Interstitial N at the Si core of the Lomer edge dislocation in SiC in F-43m (Burgers vector 1/2⟨110⟩, line along ⟨110⟩, glide plane (001), core structure: 5/7 ring, one defect per 12.3 Å of line) was studied in HSE06 on r2SCAN geometries (remark: not checked against measurements; the crystal between the cell's cores is strongly sheared), where its thermodynamically stable defect charge state at the core, midgap Fermi level equals 0.00 e, its thermodynamically stable defect charge state in bulk, midgap Fermi level equals 1 e, its Fermi level above the bulk VBM at which the defect at the core changes between charge states +3 and 0 equals 1.09 eV, its Fermi level above the bulk VBM at which the defect at the core changes between charge states 0 and -1 equals 1.81 eV, its bulk defect level (+3/+1) above Ev equals 0.87 eV and its bulk defect level (+1/0) above Ev equals 1.12 eV.